Within HSE06 hybrid DFT, NaCsFrSb (P-3m1, trigonal) is found to have a bulk elastic modulus of 10 GPa.

Within PET-MAD-S 1.6 (machine-learned potential), Zr2Se3 (R-3, rhombohedral) is found to have a bulk elastic modulus of 65 GPa.

Within MACE-MPA-0 (machine-learned potential), Ga2GeN (P6_3/mmc, hexagonal) is found to have a bulk elastic modulus of 66 GPa.

Within PET-MAD-S 1.6 (machine-learned potential), BaSrCd2Zn2N4 (Amm2) is found to have a bulk elastic modulus of 74 GPa.

CaBaO2 (P4/mmm, tetragonal) was studied in MACE-MPA-0 (machine-learned potential), where its bulk elastic modulus equals 81 GPa.

Within r2SCAN meta-GGA, TiB (I4_1/amd, tetragonal) is found to have a bulk elastic modulus of 217 GPa.

CuH2OCl (Pmma, orthorhombic) was studied in r2SCAN meta-GGA, where its bulk elastic modulus equals 41 GPa.

SnAu2SbBi2 (Cm, monoclinic) was studied in DFT (PBEsol), where its bulk elastic modulus equals 71 GPa.